DFT results

Within HISS, Ni2AuZn (P4/mmm) (remark: doubtful: the cell isn't fully relaxed; without LO-TO splitting) is found to have a highest Γ-point phonon frequency of 207 1/cm.

HfSr2AsO6 (P2_1/c) was studied in MACE-MPA-0 (machine-learned potential) (remark: without LO-TO splitting), where its highest Γ-point phonon frequency equals 694 1/cm.